Relaxed structures from a DFT study of a Si dangling bond (backed by two Si and one O) near the interface of SiO2 on Si(001)

They can include metastable forms and reference structures, such as a clean host or a free molecule. Learned potentials proposed many of the starting structures, and made any amorphous part.

A reaction's end (FH7O87Si166), relaxed in r2SCAN:
261
Lattice="12.1738 0 0 0 12.1738 0 -0.3008 0.1299 29.8115" pbc="T T T"
O 0.975 8.328 -0.002
O 5.98 6.071 0.103
Si 9.366 11.252 0.103
O 3.814 1.388 0.21
Si 2.469 8.951 0.402
Si 2.264 0.924 0.537
O 10.424 10.091 0.471
Si 4.492 5.552 0.64
Si 11.737 7.68 0.632
Si 7.121 10.567 0.624
Si 5.292 1.919 0.702
Si 11.913 3.91 0.726
Si 7.465 6.621 0.68
Si 9.565 3.285 0.888
O 9.885 0.308 1.003
Si 2.328 10.982 1.678
Si 3.525 7.341 1.822
Si 6.119 0.077 1.923
Si 1.12 2.436 1.944
Si 7.206 8.593 1.933
Si 10.913 9.435 1.918
Si 8.419 4.965 2.034
Si 12.109 5.868 1.98
Si 4.827 3.736 2.071
Si 9.668 1.395 2.212
Si 4.178 11.559 3.144
Si 5.329 8.011 3.241
Si 0.52 10.418 3.159
Si 2.923 3.141 3.313
Si 1.771 6.64 3.257
Si 9.046 9.094 3.326
Si 7.811 0.688 3.429
Si 11.587 1.782 3.443
Si 6.65 4.283 3.41
Si 10.255 5.554 3.383
Si 1.127 8.549 4.539
Si 3.55 1.22 4.558
Si 5.997 6.179 4.64
Si 4.753 9.804 4.628
Si 10.883 3.677 4.689
Si 2.369 4.917 4.721
Si 8.446 10.962 4.665
Si -0.043 12.11 4.718
Si 7.211 2.48 4.785
Si 9.656 7.343 4.755
Si 1.785 0.609 6.013
Si 5.337 1.832 6.016
Si 0.526 4.304 6.045
Si 4.207 5.529 6.037
Si 11.524 7.971 6.015
Si 2.931 9.157 5.97
Si 6.598 10.369 6.007
Si 10.265 11.556 6.041
Si 9.071 3.071 6.074
Si 7.805 6.736 6.056
Si 9.673 1.226 7.393
Si 1.147 2.452 7.366
Si 4.782 3.674 7.377
Si 8.434 4.902 7.407
Si -0.073 6.134 7.386
Si 3.568 7.354 7.374
Si 7.208 8.561 7.405
Si 10.88 9.757 7.414
Si 2.36 10.967 7.378
Si 5.988 12.193 7.376
Si 7.826 0.634 8.729
Si 11.496 1.854 8.739
Si 2.963 3.074 8.735
Si 10.272 5.52 8.746
Si 1.752 6.726 8.741
Si 4.175 11.573 8.746
Si 6.607 4.267 8.751
Si 5.39 7.941 8.761
Si 9.044 9.148 8.769
Si 0.531 10.398 8.752
Si -0.077 0.053 10.118
Si 3.565 1.243 10.095
Si 7.235 2.451 10.108
Si 10.894 3.686 10.102
Si 2.369 4.895 10.099
Si 5.991 6.091 10.117
Si 9.64 7.307 10.128
Si 1.126 8.554 10.082
Si 4.791 9.768 10.117
Si 8.439 10.998 10.104
Si 5.398 1.839 11.448
Si 11.484 7.934 11.447
Si 2.95 9.139 11.435
Si 1.743 0.661 11.482
Si 9.06 3.09 11.465
Si 0.567 4.265 11.461
Si 4.172 5.49 11.495
Si 7.815 6.679 11.495
Si 6.614 10.4 11.468
Si 10.259 11.63 11.466
Si 9.677 1.295 12.843
Si 4.795 3.639 12.833
Si -0.026 6.102 12.78
Si 3.549 7.342 12.829
Si 7.197 8.548 12.786
Si 10.838 9.769 12.774
Si 2.337 10.961 12.765
Si 6.009 12.227 12.846
Si 1.169 2.475 12.899
Si 8.433 4.86 12.896
Si 10.354 5.511 14.134
Si 8.997 9.194 14.128
Si 0.513 10.317 14.095
Si 4.139 11.556 14.135
Si 7.83 0.761 14.203
Si 11.483 1.914 14.244
Si 1.763 6.662 14.211
Si 5.376 7.988 14.156
Si 3.046 2.998 14.277
Si 6.554 4.247 14.258
Si 9.726 7.365 15.405
Si -0.096 12.143 15.44
Si 5.973 6.181 15.484
Si 1.106 8.502 15.514
Si 4.783 9.789 15.548
Si 8.356 11.049 15.469
Si 3.58 1.098 15.639
Si 10.887 3.767 15.628
Si 2.509 4.871 15.592
Si 7.126 2.457 15.745
Si 7.941 6.614 16.646
Si 10.317 11.281 16.704
Si 1.776 0.075 16.828
F 9.679 1.504 16.816
Si 11.332 8.324 16.828
Si 2.85 9.328 16.812
Si 6.421 10.945 16.805
Si 8.868 3.582 16.916
Si 0.672 4.299 16.899
Si 5.534 1.077 16.998
Si 4.309 5.56 17.01
O 8.269 5.11 17.172
O 10.813 9.822 17.157
O 2.317 10.785 17.322
O 0.463 5.73 17.646
H 9.816 0.973 17.724
H 4.816 4.334 17.7
O 7.857 7.704 17.864
O 0.999 3.263 18.125
O 3.084 8.406 18.162
O 6.825 10.189 18.22
O 10.036 11.992 18.244
O 1.26 0.691 18.257
O 11.445 7.817 18.378
O 9.154 3.202 18.499
Si 4.149 7.276 18.66
Si 7.018 8.692 18.817
Si 11.771 6.326 18.867
Si 1.567 2.066 19.04
O 10.397 5.513 19.019
O 5.55 8.038 18.977
H 10.678 11.863 18.953
Si 4.599 1.367 19.197
O 3.174 2.194 19.232
Si 9.656 4.225 19.641
O 4.329 12.04 19.801
O 3.705 6.708 20.142
O 5.596 2.168 20.199
O 0.47 6.318 20.206
O 7.837 8.818 20.204
O 0.762 1.995 20.448
O 10.748 3.452 20.518
O 8.432 4.752 20.522
H 2.144 11.006 20.58
O 6.052 5.726 20.836
Si 3.469 11.406 21.047
O 10.573 0.883 21.086
O 7.979 1.467 21.052
H 2.414 7.976 21.125
O 8.73 11.144 21.13
Si 11.516 2.222 21.186
Si 4.681 6.364 21.411
Si 6.54 2.043 21.506
Si 8.128 9.694 21.533
Si 9.094 0.453 21.634
Si 7.257 4.956 21.579
Si 0.563 6.925 21.695
O 4.224 10.126 21.684
O 1.745 8.018 21.817
O 6.744 3.52 22.132
O 11.339 7.635 22.07
O 3.335 0.371 22.194
O 5.041 7.717 22.206
O 6.734 9.817 22.327
O 3.974 5.259 22.352
O 9.213 9.025 22.505
O 5.856 1.079 22.627
Si 5.238 9.272 22.595
O 11.738 2.635 22.732
O 0.783 5.649 22.663
O 7.731 5.856 22.841
O 9.03 0.564 23.246
Si 4.33 1.143 23.202
O 3.9 2.694 23.17
O 9.95 4.58 23.215
Si 10.402 8.232 23.229
Si 3.866 4.235 23.602
Si 10.975 3.512 23.865
Si 8.946 5.66 23.892
O 9.743 7.044 24.119
Si 1.069 5.288 24.202
O 11.292 9.153 24.228
O 4.985 9.441 24.195
O 2.447 4.48 24.325
O 11.284 0.24 24.462
Si 9.834 0.938 24.59
O 4.24 0.451 24.671
O 5.04 4.512 24.689
O 10.074 2.524 24.769
O -0.107 4.309 24.751
O 1.128 6.656 25.042
O 1.688 11.999 24.953
O 4.806 7.055 25.125
O 8.411 5.111 25.302
Si 5.435 8.509 25.447
O 7.063 8.49 25.596
Si 0.214 12.164 25.604
Si 3.081 12.276 25.75
Si 11.178 9.383 25.838
O 9.034 0.428 25.874
Si 4.946 5.627 25.863
O 9.584 9.432 26.094
O -0.247 10.758 26.301
Si 1.114 7.376 26.487
O 2.261 8.519 26.498
O 0.311 1.326 26.559
O 11.862 8.141 26.642
Si 8.07 9.258 26.617
O 2.908 1.395 26.721
O 3.305 11.003 26.715
Si 7.745 5.071 26.765
O 3.674 5.269 26.772
O 6.281 5.754 26.753
O 7.443 10.741 26.82
O 4.819 8.975 26.875
O 7.439 3.548 27.188
Si 3.323 9.479 27.249
Si 8.265 12.087 27.177
Si 1.558 1.931 27.451
O 1.753 3.552 27.608
O 1.38 6.211 27.602
O 7.261 1.028 27.754
Si 2.476 5.01 27.815
O 8.726 5.857 27.79
O 8.17 8.459 28.015
O 9.323 11.728 28.348
Si 7.278 2.507 28.405
Si 8.739 7.15 28.802
O 3.021 9.387 28.838
O 1.273 1.212 28.877
H -0.16 4.279 29.128
O 5.888 2.606 29.244
H 6.031 10.479 29.194
O 8.56 2.789 29.343
O 3.161 5.151 29.279
O 10.272 7.424 29.321

A reaction's end (FH7O87Si166), relaxed in r2SCAN:
261
Lattice="12.1738 0 0 0 12.1738 0 -0.3008 0.1299 29.8115" pbc="T T T"
O 0.975 8.322 -0.002
O 5.981 6.067 0.101
Si 9.367 11.25 0.1
O 3.817 1.383 0.209
Si 2.469 8.945 0.405
Si 2.267 0.92 0.543
O 10.429 10.094 0.471
Si 4.49 5.551 0.637
Si 11.735 7.676 0.633
Si 7.123 10.563 0.625
Si 5.294 1.916 0.701
Si 11.916 3.907 0.73
Si 7.465 6.616 0.679
Si 9.567 3.284 0.889
O 9.881 0.312 0.993
Si 2.331 10.977 1.681
Si 3.526 7.337 1.825
Si 6.122 0.074 1.923
Si 1.123 2.431 1.949
Si 7.21 8.589 1.934
Si 10.915 9.434 1.918
Si 8.421 4.962 2.036
Si 12.109 5.866 1.982
Si 4.827 3.733 2.069
Si 9.669 1.391 2.21
Si 4.182 11.554 3.147
Si 5.332 8.006 3.242
Si 0.522 10.412 3.163
Si 2.926 3.136 3.316
Si 1.772 6.636 3.26
Si 9.05 9.09 3.328
Si 7.815 0.683 3.43
Si 11.588 1.776 3.445
Si 6.65 4.279 3.409
Si 10.256 5.549 3.387
Si 1.131 8.544 4.544
Si 3.553 1.214 4.562
Si 6.001 6.174 4.642
Si 4.758 9.799 4.631
Si 10.885 3.671 4.692
Si 2.372 4.912 4.724
Si 8.45 10.956 4.668
Si -0.041 12.104 4.722
Si 7.213 2.475 4.786
Si 9.66 7.339 4.758
Si 1.787 0.603 6.018
Si 5.341 1.827 6.019
Si 0.528 4.298 6.048
Si 4.21 5.524 6.04
Si 11.529 7.964 6.022
Si 2.936 9.151 5.974
Si 6.603 10.362 6.01
Si 10.269 11.55 6.047
Si 9.073 3.065 6.078
Si 7.809 6.73 6.059
Si 9.676 1.221 7.399
Si 1.15 2.447 7.37
Si 4.786 3.67 7.38
Si 8.438 4.896 7.412
Si -0.067 6.127 7.394
Si 3.573 7.349 7.379
Si 7.213 8.553 7.41
Si 10.885 9.749 7.42
Si 2.363 10.96 7.384
Si 5.993 12.187 7.378
Si 7.829 0.627 8.735
Si 11.501 1.847 8.745
Si 2.967 3.07 8.739
Si 1.76 6.72 8.749
Si 4.18 11.567 8.749
Si 6.611 4.262 8.757
Si 10.276 5.512 8.753
Si 5.396 7.932 8.767
Si 9.049 9.137 8.775
Si 0.536 10.388 8.761
Si -0.071 0.045 10.124
Si 3.572 1.24 10.095
Si 7.239 2.446 10.114
Si 10.9 3.679 10.11
Si 2.381 4.89 10.109
Si 5.998 6.084 10.128
Si 9.644 7.297 10.139
Si 1.129 8.542 10.096
Si 4.795 9.76 10.117
Si 8.443 10.989 10.107
Si 2.958 9.132 11.441
Si 1.754 0.657 11.482
Si 5.401 1.835 11.455
Si 9.066 3.078 11.471
Si 0.576 4.264 11.468
Si 4.184 5.483 11.514
Si 7.82 6.671 11.51
Si 11.484 7.92 11.464
Si 6.617 10.39 11.469
Si 10.264 11.617 11.469
Si 9.684 1.281 12.845
Si -0.027 6.087 12.804
Si 3.552 7.337 12.842
Si 7.2 8.543 12.795
Si 10.836 9.757 12.783
Si 2.344 10.957 12.765
Si 6.014 12.218 12.843
Si 1.187 2.475 12.896
Si 4.812 3.63 12.856
Si 8.442 4.844 12.908
Si 8.993 9.188 14.14
Si 0.519 10.316 14.088
Si 4.149 11.549 14.134
Si 7.842 0.72 14.201
Si 11.511 1.882 14.229
Si 10.357 5.471 14.165
Si 1.761 6.674 14.228
Si 5.381 7.976 14.17
Si 3.052 3.003 14.293
Si 6.583 4.215 14.289
Si 9.719 7.35 15.401
Si -0.075 12.131 15.433
Si 5.982 6.161 15.495
Si 1.096 8.522 15.523
Si 8.393 11.04 15.495
Si 3.605 1.097 15.636
Si 10.915 3.695 15.64
Si 2.505 4.884 15.609
Si 4.783 9.783 15.558
Si 7.168 2.394 15.766
Si 7.95 6.588 16.656
Si 1.791 0.099 16.807
Si 11.277 8.424 16.784
Si 2.841 9.351 16.822
Si 6.441 10.93 16.794
Si 10.292 11.541 16.786
Si 8.899 3.548 16.921
Si 0.663 4.336 16.919
Si 5.55 1.055 17.007
Si 4.309 5.569 17.022
O 10.726 9.921 16.988
F 9.806 0.935 17.151
O 8.294 5.068 17.15
O 2.315 10.811 17.342
O 0.371 5.793 17.596
H 4.8 4.35 17.734
O 7.857 7.645 17.904
O 1.26 0.766 18.207
O 1.02 3.365 18.192
O 3.08 8.429 18.174
O 6.863 10.168 18.207
O 11.383 7.919 18.353
O 9.244 3.177 18.484
Si 4.147 7.297 18.66
O 10.521 11.513 18.657
Si 11.714 6.415 18.829
Si 7.03 8.678 18.821
Si 1.573 2.109 19.033
O 10.35 5.585 19.027
O 5.548 8.057 18.991
H 10.874 10.7 19.039
Si 4.597 1.371 19.195
O 3.179 2.208 19.237
H 10.542 0.085 19.286
Si 9.675 4.246 19.619
O 4.327 12.049 19.814
O 3.703 6.724 20.141
O 5.582 2.184 20.201
O 0.438 6.402 20.155
O 7.856 8.829 20.208
O 0.759 1.989 20.439
O 10.794 3.524 20.513
O 8.413 4.698 20.49
H 2.133 11.02 20.576
O 6.062 5.739 20.811
O 10.532 0.929 20.998
O 7.949 1.474 21.052
H 2.421 8.002 21.114
O 8.743 11.158 21.143
Si 3.458 11.413 21.05
Si 11.514 2.255 21.158
Si 4.692 6.373 21.396
Si 6.515 2.058 21.51
Si 8.12 9.707 21.539
Si 9.076 0.481 21.63
Si 7.256 4.954 21.556
Si 0.55 6.975 21.656
O 4.202 10.125 21.688
O 1.731 8.069 21.782
O 11.329 7.687 22.047
O 6.724 3.535 22.136
O 3.32 0.371 22.205
O 5.053 7.722 22.2
O 3.996 5.258 22.331
O 6.717 9.846 22.311
O 9.192 9.042 22.529
O 5.84 1.09 22.631
O 0.776 5.693 22.619
Si 5.229 9.279 22.591
O 11.703 2.606 22.721
O 7.746 5.865 22.806
O 9.064 0.615 23.234
Si 4.315 1.148 23.209
O 3.88 2.698 23.172
O 9.932 4.56 23.205
Si 10.396 8.245 23.229
Si 3.868 4.245 23.586
Si 10.973 3.511 23.858
Si 8.943 5.658 23.875
O 9.757 7.032 24.1
Si 1.066 5.323 24.159
O 11.286 9.16 24.231
O 4.986 9.441 24.192
O 2.446 4.52 24.288
O 11.29 0.237 24.469
Si 9.85 0.951 24.601
O 4.236 0.455 24.677
O -0.098 4.329 24.704
O 5.039 4.512 24.679
O 10.102 2.533 24.801
O 1.117 6.68 25.016
O 1.69 11.991 24.965
O 4.802 7.053 25.118
O 8.393 5.12 25.284
Si 5.433 8.506 25.444
O 7.06 8.488 25.595
Si 0.217 12.159 25.615
Si 11.172 9.383 25.844
Si 3.082 12.274 25.76
O 9.028 0.425 25.862
Si 4.942 5.624 25.856
O 9.578 9.428 26.095
O -0.252 10.755 26.311
Si 1.111 7.379 26.473
O 2.257 8.522 26.493
O 0.311 1.323 26.566
O 11.858 8.139 26.641
Si 8.063 9.258 26.619
O 2.907 1.393 26.729
O 6.275 5.753 26.748
O 3.312 11.001 26.723
Si 7.741 5.076 26.755
O 3.67 5.26 26.76
O 7.439 10.742 26.815
O 4.817 8.968 26.873
O 7.443 3.552 27.182
Si 8.264 12.087 27.173
Si 3.322 9.475 27.251
Si 1.557 1.929 27.459
O 1.751 3.55 27.61
O 1.377 6.205 27.578
O 7.266 1.034 27.747
Si 2.473 5.009 27.808
O 8.726 5.867 27.773
O 8.164 8.462 28.019
O 9.322 11.724 28.341
Si 7.281 2.512 28.402
Si 8.737 7.15 28.8
O 3.02 9.377 28.839
O 1.272 1.208 28.883
H -0.157 4.275 29.132
O 5.891 2.605 29.241
H 6.032 10.475 29.195
O 8.562 2.795 29.339
O 3.159 5.16 29.27
O 10.27 7.423 29.319

A reaction's end (FH7O87Si166), relaxed in r2SCAN:
261
Lattice="12.1738 0 0 0 12.1738 0 -0.3008 0.1299 29.8115" pbc="T T T"
O 5.984 6.072 0.103
Si 9.365 11.25 0.111
O 3.816 1.39 0.209
Si 2.474 8.952 0.398
Si 2.264 0.928 0.535
O 10.422 10.088 0.474
Si 4.496 5.554 0.641
Si 11.741 7.68 0.632
Si 7.12 10.566 0.628
Si 5.293 1.921 0.701
Si 11.914 3.909 0.727
Si 7.468 6.623 0.682
Si 9.566 3.284 0.889
O 9.886 0.305 1.01
Si 2.329 10.983 1.674
Si 3.526 7.341 1.822
Si 6.118 0.078 1.923
Si 1.121 2.435 1.947
Si 7.207 8.593 1.937
Si 10.915 9.433 1.92
Si 8.421 4.964 2.035
Si 12.11 5.868 1.979
Si 4.828 3.736 2.072
Si 9.668 1.395 2.216
Si 4.177 11.558 3.143
Si 5.329 8.009 3.243
Si 0.522 10.416 3.159
Si 2.924 3.14 3.314
Si 1.772 6.639 3.257
Si 9.047 9.092 3.329
Si 7.811 0.687 3.43
Si 11.588 1.781 3.446
Si 6.65 4.282 3.411
Si 10.256 5.553 3.384
Si 1.127 8.547 4.538
Si 3.549 1.217 4.559
Si 5.997 6.177 4.642
Si 4.752 9.802 4.628
Si 10.882 3.676 4.69
Si 2.369 4.916 4.721
Si 8.445 10.96 4.666
Si -0.044 12.107 4.718
Si 7.21 2.478 4.787
Si 9.655 7.341 4.757
Si 1.784 0.605 6.014
Si 5.336 1.829 6.017
Si 0.525 4.302 6.045
Si 4.206 5.525 6.038
Si 11.524 7.968 6.016
Si 2.93 9.153 5.971
Si 6.597 10.365 6.007
Si 10.265 11.553 6.041
Si 9.071 3.068 6.075
Si 7.804 6.733 6.058
Si 9.672 1.222 7.393
Si 1.145 2.448 7.366
Si 4.779 3.669 7.378
Si 8.433 4.898 7.409
Si -0.074 6.131 7.386
Si 3.566 7.35 7.376
Si 7.206 8.557 7.407
Si 10.879 9.753 7.414
Si 2.358 10.963 7.379
Si 5.986 12.188 7.376
Si 7.825 0.628 8.728
Si 11.495 1.849 8.74
Si 2.96 3.068 8.736
Si 10.272 5.515 8.747
Si 1.749 6.72 8.743
Si 4.172 11.567 8.747
Si 6.605 4.261 8.751
Si 5.387 7.936 8.763
Si 9.044 9.142 8.77
Si 0.529 10.393 8.754
Si -0.079 0.047 10.12
Si 3.559 1.237 10.096
Si 7.232 2.444 10.107
Si 10.892 3.68 10.103
Si 2.365 4.888 10.101
Si 5.988 6.085 10.116
Si 9.639 7.302 10.13
Si 1.122 8.547 10.085
Si 4.786 9.762 10.118
Si 8.438 10.993 10.103
Si 5.394 1.832 11.445
Si 2.944 9.134 11.438
Si 1.74 0.654 11.487
Si 9.058 3.079 11.463
Si 0.564 4.255 11.465
Si 4.168 5.485 11.495
Si 7.813 6.67 11.492
Si 11.481 7.926 11.453
Si 6.613 10.393 11.465
Si 10.257 11.623 11.467
Si 9.675 1.286 12.845
Si 4.789 3.631 12.829
Si -0.031 6.089 12.784
Si 3.542 7.336 12.83
Si 7.195 8.538 12.78
Si 10.835 9.763 12.777
Si 2.33 10.954 12.773
Si 6.006 12.219 12.841
Si 1.163 2.465 12.908
Si 8.429 4.847 12.891
Si 10.349 5.483 14.134
Si 8.992 9.18 14.123
Si 0.505 10.315 14.108
Si 4.141 11.547 14.133
Si 7.825 0.753 14.197
Si 1.757 6.657 14.215
Si 5.373 7.981 14.151
Si 11.477 1.898 14.257
Si 3.044 2.992 14.278
Si 6.549 4.238 14.253
Si 9.722 7.342 15.39
Si 5.968 6.172 15.477
Si 1.096 8.496 15.519
Si 4.782 9.778 15.547
Si 8.357 11.04 15.457
Si -0.098 12.136 15.469
Si 3.582 1.089 15.634
Si 10.883 3.748 15.643
Si 2.507 4.866 15.594
Si 7.121 2.449 15.739
Si 7.937 6.606 16.633
Si 10.306 11.268 16.719
Si 11.315 8.301 16.823
Si 2.848 9.317 16.81
Si 6.424 10.941 16.795
Si 1.789 12.245 16.839
F 9.625 1.455 16.859
Si 8.853 3.576 16.922
Si 0.675 4.291 16.907
Si 5.533 1.073 16.997
Si 4.312 5.555 17.011
O 10.739 9.778 17.136
O 8.261 5.105 17.169
O 2.325 10.776 17.319
H 4.821 4.33 17.699
O 0.468 5.724 17.651
H 9.722 0.941 17.762
O 7.856 7.697 17.85
O 1.01 3.26 18.131
O 3.085 8.398 18.161
O 6.856 10.193 18.214
O 1.324 0.693 18.272
O 10.129 11.969 18.269
O 11.433 7.804 18.377
O 9.124 3.195 18.506
Si 4.156 7.275 18.659
Si 7.027 8.689 18.805
Si 11.767 6.315 18.868
O 10.396 5.493 19.007
O 5.554 8.049 18.972
H 9.727 11.453 18.981
Si 1.589 2.072 19.053
Si 4.608 1.378 19.202
O 3.197 2.225 19.254
Si 9.654 4.212 19.642
O 4.331 12.052 19.804
O 3.715 6.714 20.143
O 5.629 2.163 20.194
O 0.455 6.311 20.213
O 7.863 8.817 20.185
O 0.783 2 20.457
O 10.751 3.433 20.504
O 8.443 4.753 20.534
H 2.144 11.012 20.581
O 6.055 5.721 20.835
Si 3.468 11.414 21.047
O 7.998 1.467 21.084
H 2.406 7.969 21.115
O 8.759 11.154 21.052
O 10.59 0.893 21.158
Si 11.536 2.224 21.193
Si 4.691 6.372 21.413
Si 6.551 2.044 21.516
Si 8.145 9.709 21.505
Si 7.262 4.957 21.584
Si 9.112 0.445 21.654
Si 0.555 6.924 21.699
O 4.228 10.133 21.68
O 1.747 8.006 21.817
O 6.75 3.522 22.14
O 11.336 7.647 22.071
O 3.336 0.375 22.199
O 5.071 7.73 22.193
O 6.747 9.85 22.288
O 3.976 5.279 22.362
O 9.228 9.068 22.496
O 5.857 1.082 22.631
Si 5.257 9.287 22.579
O 11.772 2.679 22.727
O 0.765 5.653 22.675
O 7.727 5.864 22.844
Si 4.331 1.152 23.203
O 3.904 2.704 23.163
O 9.96 4.61 23.212
Si 10.404 8.254 23.227
O 9.011 0.472 23.267
Si 3.861 4.243 23.602
Si 10.974 3.525 23.854
Si 8.947 5.679 23.892
O 9.726 7.074 24.113
Si 1.058 5.286 24.212
O 11.297 9.167 24.229
O 5.018 9.453 24.18
O 2.438 4.477 24.322
O 11.294 0.256 24.457
Si 9.831 0.923 24.583
O 4.243 0.465 24.675
O 10.042 2.519 24.707
O 5.033 4.518 24.693
O -0.12 4.311 24.768
O 1.694 12.011 24.955
O 1.127 6.654 25.052
O 4.818 7.066 25.115
O 8.417 5.123 25.302
Si 5.449 8.518 25.438
O 7.075 8.494 25.597
Si 0.22 12.179 25.602
Si 3.085 0.113 25.754
Si 11.185 9.396 25.84
O 9.057 0.441 25.892
Si 4.946 5.64 25.859
O 9.592 9.443 26.098
O -0.243 10.773 26.301
Si 1.118 7.384 26.491
O 2.268 8.524 26.492
O 0.314 1.342 26.556
O 11.869 8.155 26.644
Si 8.078 9.266 26.619
O 2.912 1.404 26.726
O 6.282 5.761 26.75
O 3.309 11.011 26.716
Si 7.747 5.08 26.763
O 3.67 5.295 26.769
O 7.45 10.749 26.816
O 4.826 8.986 26.863
O 7.442 3.556 27.188
Si 3.329 9.485 27.244
Si 8.271 12.093 27.183
Si 1.56 1.944 27.451
O 1.757 3.565 27.605
O 1.381 6.224 27.613
O 7.263 1.035 27.751
Si 2.478 5.023 27.816
O 8.726 5.866 27.79
O 8.175 8.468 28.019
Si 7.28 2.514 28.404
O 9.321 11.73 28.357
Si 8.742 7.157 28.803
O 3.027 9.385 28.834
O 1.272 1.225 28.876
H -0.159 4.276 29.13
O 5.89 2.61 29.244
H 6.033 10.478 29.196
O 8.562 2.79 29.342
O 3.168 5.153 29.278
O 10.276 7.427 29.321
O 0.677 8.46 29.808
